Calculated properties

Compound  Space group  System  Functional  Remark  Result
gaseous AlCl(OiPr)  -  name: chloro(isopropoxo)aluminium  binary-encounter-Bethe (BEB) theory on G0W0 levels//ωB97X-D3(BJ)  not checked against measurements  10 eV total electron ionisation (EI) cross-section 0.176 Å²; 12 eV total electron ionisation (EI) cross-section 0.633 Å²; 15 eV total electron ionisation (EI) cross-section 2.47 Å²; 20 eV total electron ionisation (EI) cross-section 6.39 Å²; 30 eV total electron ionisation (EI) cross-section 11.8 Å²; 50 eV total electron ionisation (EI) cross-section 16.0 Å²
breakdown of Mo(CH2CHCH2)3(CH2CHCH)* into Mo(CH2CHCH2)3* and CH2CHCH* on an Mo(110) surface carrying a preadsorbed O layer of 9.1 atoms per nm²  -  cell cross-section 1.75 nm^2  rev-vdW-DF2  -  dTS(Mo-C), breaking bond 2.81 Å; ν_imag of the transition state (magnitude, slab frozen) 51 cm-1; q_Bader(ads) at the TS -1.39 e; E_ZPE(TS) − E_ZPE(IS) -0.11 eV
monoclinic HfO2  -  Ti_Hf–N_i pair, q = +1  r2SCAN meta-GGA  -  average net Bader charge of 2 oxygen atoms at a distance of 1.5 Å from the defect centre -0.90 e; Bader partial charge q on one oxygen atom lying 2.2 Å from the defect center -1.30 e; Bader partial charge q on one oxygen atom lying 2.3 Å from the defect center -1.32 e; Bader partial charge q on one oxygen atom lying 2.4 Å from the defect center -1.26 e; Bader partial charge q on one oxygen atom lying 2.8 Å from the defect center -1.31 e; Bader partial charge q on one oxygen atom lying 2.9 Å from the defect center -1.31 e
surface of dried amorphous SiO2, with exposed Si atoms under strain and 1.4 free OH per square nanometre  -  C atom (bonded to 3 H and C; 3.8 Å above the adsorbate-free surface's top heavy atom; one of 2 alike) of intact adsorbed SiH2(NEt2)2, surface coverage 0.69 nm⁻²  PBEsol ΔSCF on r2SCAN+rVV10 geometries  not checked against measurements; one small patch, and a learned potential made the glass; the surface is metastable, as it has a lower form; at best metastable, as a reacted form is lower  C 1s binding energy shift vs. C bonded to 3 H and C in gas-phase BDEAS 1.01 eV
O elimination from cyclo[CH(O)CH2CH2CHCHCH2CH2CH]* on Pt(111) to give cod* + O*  -  cod: 1,5-cyclooctadiene  rev-vdW-DF2  this method missed its lab check  reaction barrier measured from the adsorbed reactant 0.99 eV
freestanding (101)-oriented tetragonal ZrO2 (P42/nmc) thin film with a thickness of 6 cation layers  -  indexed on a 3.6 × 3.6 × 5.2 Å cell, with 2 H2O taken up on each face, doped with 2 N for O and 1 O vacancy per 45 Å² cell, dopants in the middle layers  one-shot HSE06 on r2SCAN+rVV10 orbitals and geometries  not checked against measurements  nitrogen incorporation energy with uptake of NH3 and release of H2O 2.715 eV per N
wurtzite ZnO  P63mc  Cu on Zn's site next to Na on Zn's site, charge -1, spin 1/2, about Cs symmetry, nucleus: O with 1 Cu at 1.86 Å, 2 Zn at 1.92 Å and 1 Na at 2.22 Å, 1.86 Å from the atom with the most spin  HSE06 hybrid DFT  -  p-orbital spin population in the atom's PAW sphere 0.085 electrons
otherwise clean InP(110)  -  reaction Cl* + H* → HCl(g) (recombinative desorption) at two top atoms that face each other across a trough (In-Cl and P-H), 1.47 nm² cell  r2SCAN+rVV10  the saddle may be that of another motion  zero-point correction to the activation barrier -0.03 eV
θ-Al2O3  C2/m  Cr diffusing interstitially, path: the lowest for long-range travel along one line, charge 0  r2SCAN meta-GGA  a rival form or path lies close; the supercell may bias an open shell's anisotropy; not checked against measurements  dE_m/dε for in-plane biaxial strain, (001) plane (ε > 0 in tension) 20 meV/%; strain derivative of the migration barrier for uniaxial stress along [100] (tensile strain positive) 0 meV/%
amorphous multicomponent oxide with In, Ga and Zn cations in a mole ratio of 1:2:1  -  Zn atom (bonded to 4 O; 3.96 Å from the defect) at an O vacancy holding two H (charge 0; as two H on metals; the missing O was bonded to 2 Ga and 1 Zn; nearest metals Zn at 1.7 Å, Ga at 1.9 Å, Ga at 2.1 Å, Ga at 3.1 Å and Zn at 3.3 Å)  r2SCAN meta-GGA  not checked against measurements; a learned potential made the glass; with the core hole its sign may differ  initial-state Zn 1s core-level shift (CLS) from the mean Zn binding energy in the defect-free film 0.00 eV; initial-state Zn 1s core-level binding energy shift relative to the same atom in the defect-free structure 0.07 eV
reaction AlH(CH3)2* → Al(CH3)2* + H* on Al-terminated RuAl(100) precovered with 6.5 CH3 per nm²  -  cell cross-section 1.07 nm^2  RPBE//rev-vdW-DF2  the barrier may be too high, as the path starts above the reactants' lowest state; the layer rearranges into a higher form than its reference, and a lower one may exist  saddle-point energy with respect to the gaseous reactant 1.89 eV; transition-state destabilisation relative to the clean surface, both energies referenced to the gas (positive = less stable) 2.17 eV
gaseous CuCp(PMe3)  -  name: (cyclopentadienyl)(trimethylphosphine)copper  G0W0@ωB97X-D3(BJ)//ωB97X-D3(BJ)  not checked against measurements  EB of occupied level 7 (numbered from the HOMO, degenerate levels grouped) 12.5 eV; EB of occupied level 8 (numbered from the HOMO, degenerate levels grouped) 12.8 eV; EB of occupied level 9 (numbered from the HOMO, degenerate levels grouped) 14.2 eV; EB of occupied level 10 (numbered from the HOMO, degenerate levels grouped) 14.6 eV; EB of occupied level 11 (numbered from the HOMO, degenerate levels grouped) 15.4 eV; EB of occupied level 12 (numbered from the HOMO, degenerate levels grouped) 15.8 eV
non-crystalline Ga2O3  -  H atom (neighbours Ga at 1.53 Å (which has 3 O); nearest O at 2.23 and 2.66 Å) at interstitial H (charge -1; as H on metal; nearest metals Ga at 1.5 Å, Ga at 2.6 Å, Ga at 2.6 Å, Ga at 2.7 Å and Ga at 3.4 Å)  HSE06 on r2SCAN geometries  such values missed their lab check, which had only other elements; a learned potential made the glass; usually not the lowest form at this charge  quadrupolar coupling C_Q(²H) 0.085 MHz; η (EFG) 0.02
amorphous InGaZnO4  -  In atom (bonded to 5 O; 3.27 Å from the defect) at an O vacancy with one H 2.7 Å away (charge -1; as H on metal; the missing O was bonded to 1 In and 3 Zn; the metals nearest to the vacant site are In at 1.4 Å, Zn at 2.2 Å, Zn at 2.4 Å, Zn at 3.0 Å and In at 3.2 Å)  r2SCAN meta-GGA  such values missed their lab check, which had only other elements; a learned potential made the glass; metals trap two of the electrons, and in HSE06 such forms are almost never as stable as charge +1; includes a lasting rearrangement of the glass  ¹¹⁵In quadrupolar coupling constant C_Q -190 MHz; η (EFG) 0.70
Ge(100)-(2×1):H,OH with one of each on every dimer and all OH along the same edge of the row  -  Hf atom (in C11H24HfN3; bonded to 3 N and 5 C, and to O of the surface) of reacted HfCp(NMe2)3 (turned into C11H24HfN3 (with H from the slab, on O)), surface coverage 0.78 nm⁻²  r2SCAN ΔSCF on r2SCAN+rVV10 geometries  its lab check passed, but had no case like this; its calibration, in a metal, may not carry over; other products may be lower; less sure for a transition metal in a compound  Hf 4f7/2 BE (vs. E_vac of the adsorbate-free surface, one-point calibration to experiment) 20.18 eV
amorphous ternary oxide containing gallium and zinc in a mole ratio of 1 to 5  -  Zn atom (bonded to 4 O; 2.57 Å from the defect) at interstitial H (charge +1; as a hydroxyl; nearest metals Zn at 2.3 Å, Zn at 2.3 Å, Zn at 2.4 Å, Zn at 2.6 Å and Zn at 2.9 Å)  r2SCAN meta-GGA  not checked against measurements; a learned potential made the glass; without the cell's charged background, about 0.2 eV higher per unit of positive charge; with the core hole its sign may differ  initial-state Zn 1s core-level shift (CLS) from the mean Zn binding energy in the defect-free film 0.27 eV; initial-state Zn 1s core-level binding energy shift relative to the same atom in the defect-free structure 0.23 eV
amorphous In-Zn oxide (In:Zn = 2:1)  -  O atom (bonded to 3 In and 1 Zn; 2.68 Å from the defect) at an O vacancy holding one H (charge -1; as H on metal; the missing O was bonded to 3 In; nearest metals In at 1.9 Å, In at 2.0 Å, In at 2.7 Å, Zn at 3.0 Å and Zn at 3.1 Å)  r2SCAN meta-GGA  not checked against measurements; a learned potential made the glass; it may ionize in a larger cell; metals trap two of the electrons, and in HSE06 such forms are almost never as stable as charge +1; without the cell's charged background, about 0.2 eV higher per unit of positive charge; with the core hole its sign may differ  initial-state O 1s core-level shift (CLS) from the mean O binding energy in the defect-free film 0.50 eV; initial-state O 1s core-level binding energy shift relative to the same atom in the defect-free structure 0.30 eV
heavily doped SiGe (F-43m) with 3.12% substitution of Si by Mg ([Mg] = 7.3×10²⁰ cm⁻³)  -  ordered alloy, periodically repeated neutral dopants, lattice constants fixed at the undoped r2SCAN values, no SOC  HSE06 on r2SCAN geometries  not checked against measurements; unreliable, as the coarse k-mesh may polarize the carriers falsely; its carriers are neither clearly free nor bound  net magnetisation per impurity atom 2 Bohr magnetons; local magnetization on Mg 0.05 Bohr magnetons; magnetic moment on the neighbours of Mg 0.50 Bohr magnetons
C  Fd-3m  O_C–O_C pair, charge +1, spin 1/2, about Cs symmetry, nucleus: C with 4 C at 1.49 to 1.55 Å, 1.49 Å from the atom with the most spin  HSE06 hybrid DFT  -  isotropic ¹³C hyperfine coupling constant -24.6 MHz; anisotropic ¹³C HFC A_aniso (A∥ = A_iso + 2A_aniso) 0.87 MHz; integrated spin magnetization in the atom's Voronoi volume -0.007 electrons; spin-up minus spin-down s occupation in the atom's PAW sphere -0.004 electrons; p-orbital spin population in the atom's PAW sphere -0.018 electrons
the reaction H2* + I* → HI* + H* on Si-terminated Mo5Si3(110)  -  -  RPBE//rev-vdW-DF2  not checked against measurements  reaction energy for separately adsorbed reactants and products 1.12 eV
amorphous multicomponent oxide with In, Ga and Zn cations in a mole ratio of 2:3:1  -  9 non-hydroxyl O atoms (those within 4 Å of the defect) at interstitial H (charge +1; as a hydroxyl; nearest metals Ga at 2.5 Å, In at 2.6 Å, Zn at 2.7 Å, In at 2.8 Å and Ga at 2.8 Å)  r2SCAN meta-GGA  not checked against measurements; a learned potential made the glass; without the cell's charged background, about 0.2 eV higher per unit of positive charge  average initial-state O 1s core-level binding energy shift relative to the same atoms in the defect-free structure 0.13 eV
SiC  F-43m  interstitial Na at the Si core of the 90° Shockley partial, Burgers vector 1/6⟨112⟩, line along ⟨110⟩, glide plane (111), core structure: glide set, with the double-period reconstruction, one defect per 12.3 Å of line  r2SCAN meta-GGA  -  shortest bond length of Na at the dislocation core in the +1 charge state 2.17 Å; q_Löwdin(Na) at the dislocation core, defect charge q = +1 0.80 e; distance of the lowest-energy site from the dislocation core centre, charge state +1 1.6 Å; ΔV/V (Voronoi) of its most favorable site in the clean core (q = +1) 5.3 %
F diffusing outward at the W(110) surface  -  10.5 F/nm² adlayer (6/cell), weakest-bound atom, 2.15–4.3 Å deep → subsurface ≤ 2.15 Å deep, most stable site of each range, rest on the surface  BEEF-vdW on rescaled rev-vdW-DF2 geometries  not checked against measurements; the saddle leads to a state with another adatom moved; not the effective barrier, as the route passes a lower minimum that would trap the atom  energy of the saddle point relative to the starting site, without zero-point energy 0.70 eV
MgZnO2 in space group Pmc2₁ with 3.12% W substitution on the Mg sublattice, 6.6×10²⁰ cm⁻³  -  ordered alloy, charge-neutral dopants repeated periodically, cell at the pristine-host r2SCAN lattice, dopant site symmetry m (Cs), spin-orbit omitted  LAK on r2SCAN geometries  the same calculation in HSE06 missed its lab check; another form is close in energy, and other methods may prefer it  Fermi energy referenced to the VBM 3.588 eV; optical band gap widening 0.742 eV; electron optical effective mass 0.475 m_0; unscreened plasma energy ħω_p 1.39 eV
rutile SnO2  -  Cd_Sn, most stable geometry for each charge state  HSE06 hybrid DFT  not checked against measurements  E_f(strained) − E_f(unstrained) for q = -2 at EF = E_VBM, hydrostatic ΔV/V0 = -1.5% 220 meV; E_f(strained) − E_f(unstrained) for q = -2 at EF = E_VBM, hydrostatic ΔV/V0 = +1.5% -217 meV; formation enthalpy change of the defect in charge state -2 with -2% equibiaxial strain in the (001) plane, Fermi energy at the valence-band edge 356 meV; formation enthalpy change of the defect in charge state -2 with +2% equibiaxial strain in the (001) plane, Fermi energy at the valence-band edge -327 meV; ΔEf (q = -2, EF = E_VBM) at -1% strain under uniaxial stress along [100] 40 meV; ΔEf (q = -2, EF = E_VBM) at +1% strain under uniaxial stress along [100] -35 meV
water-phase oxidation of Si-Si in the silicon model cluster Si(SiH3)3-SiH3 by peroxyacetic acid with HF  -  3 additional explicit water molecules, 1 M preassociated etchant, stepwise oxidation  ωB97M-V/SMD//B3LYP-D4  this method missed its lab check  gas-phase electronic energy component of the Gibbs free energy of activation at 25 °C 61.9 kJ mol⁻¹; continuum solvation component of the Gibbs free energy barrier at 25 °C -8.3 kJ mol⁻¹; zero-point energy contribution to the Gibbs free energy of activation at 25 °C 1.4 kJ mol⁻¹; thermal contribution to the activation enthalpy (excluding zero-point energy) at 25 °C -0.7 kJ mol⁻¹; −TΔ‡S (25 °C) 57.1 kJ mol⁻¹
rock salt MgO  -  Li_Mg–N_O pair, charge 0, spin 1, about C2v symmetry, nucleus: Mg with 5 O at 2.00 to 2.09 Å and 1 N at 2.25 Å, 2.25 Å from the atom with the most spin  HSE06 hybrid DFT  the isotropic part lacks core polarization  ²⁵Mg isotropic hyperfine coupling constant 0.67 MHz; b(²⁵Mg) = (A∥ − a)/2 -0.81 MHz
Hf on Ga's site near the interface of amorphous HfO2 on amorphous InGa3Zn2O8  -  0.7 Å into the amorphous InGa3Zn2O8 from interface 2, at a site bonded to 4 O  HSE06 hybrid DFT  one site in one model  net spin moment, q = +1 0.00 Bohr magnetons; d_min of the Hf atom (bond to O, q = +1) 1.981 Å; Q(Hf) from IAO analysis, charge state +1 1.58 e
Pca2_1 Hf0.5Zr0.5O2 (010) slab in vacuum (4 cation layers)  -  polar axis [001], Hf planes alternating with Zr planes, O → 2 F substitution at a coverage of 2 per 27 Å² on each surface  LDA on r2SCAN+rVV10 geometries  not checked against measurements; the bare film is only metastable; it may have no barrier to the lower form; only metastable  reaction energy relative to the bare film per O replaced by 2 F, consuming HF and releasing H2O (negative if favorable) -2.510 eV
bilayer of BiTeCl (Cl-Bi-Te from the bottom) on BiTeCl (Te-Bi-Cl from the bottom) in AbC AbC stacking  -  stacking order: bottom → top, anions: uppercase  optB86b-vdW  not checked against measurements  in-plane rigid-layer mode frequency 14.5 cm-1; interlayer breathing mode frequency in the rigid-layer approximation 22.7 cm-1
diamond cubic Si  Fd-3m  Bi on Si's site next to interstitial N, net spin 1 μB at charge +1 and 0 μB at charge 0  HSE06 hybrid DFT  such energies were too low in their lab check  vertical emission energy for radiative electron capture at charge state +1 0.38 eV; vertical photoionization energy for electron emission from charge state 0 1.10 eV; vertical valence-band-to-defect transition energy, initial charge +1 0.76 eV
interstitial Ni in a bond-switching model of normal-density amorphous SiO2  -  total charge +1, sample mean over the set of cells  r2SCAN meta-GGA  the glass is a bond-switching model  Bader charge on the nickel (Ni) atom before migration 0.77 e; initial-state total magnetic moment for migration 1 Bohr magnetons; Ni nearest-neighbor distance before migration 2.01 Å; E_strain of the glass (initial state of migration) 0.59 eV